{"compound": "NaIn2GaBr4", "space_group": "P2/m", "method": "MACE-MPA-0 (machine-learned potential)", "bulk modulus [GPa]": 18}
{"compound": "MgHgZnTe3", "space_group": "Imm2", "method": "HSE12s", "theoretical band gap [eV]": 1.58}
{"compound": "CsCl-type RhIn", "space_group": "Pm-3m", "system": "biaxially strained by -1.6% in the (110) plane", "method": "PET-OMat-S (machine-learned potential)", "remark": "without LO-TO splitting", "top optical phonon [cm-1]": 188}
{"compound": "CuGe4SSe4", "space_group": "R3m", "method": "PBEsol", "volume [Å³/atom]": 21.0}
{"compound": "CsZnTlF4", "space_group": "I4mm", "system": "+2% [001] uniaxial strain", "method": "PBEsol", "lowest optical phonon at the zone centre (negative if imaginary) [cm⁻¹]": 31.60, "mean electronic relative permittivity": 2.938, "long-wavelength refractive index (mean over directions)": 1.714, "birefringence (extraordinary less ordinary index)": -0.052}
{"compound": "LiZrPtIn", "space_group": "F-43m", "system": "biaxially strained by -1% in the (001) plane", "method": "AM05", "volume [Å³/atom]": 16.8}
{"compound": "tetradymite (Bi2Te2S)", "space_group": "R-3m", "system": "-3% strain along [11-20], no Poisson relaxation", "method": "r²SCAN+rVV10", "lowest optical phonon at the zone centre (negative if imaginary) [cm⁻¹]": 36.38}
{"compound": "HfTaNbC2", "space_group": "Imm2", "system": "biaxially strained by +1% in the (001) plane", "method": "r2SCAN", "lattice constant a [Å]": 3.249, "lattice constant b [Å]": 4.396, "lattice constant c [Å]": 9.779, "density [g/cm³]": 11.33, "mean distance to the nearest neighbour [Å]": 2.204, "shortest distance from Ta to its first shell of neighbours [Å]": 2.175}